Calculated properties

formula  theory  remark  minimum energy thermochemically required for the reaction at 0 K [eV]
process NbCl(g) + e⁻ → Nb⁺(g) + Cl(g) + 2e⁻  ωB97M-V//ωB97X-D3(BJ)  not checked against measurements; an atom's spin-orbit lowering may be too small  11.12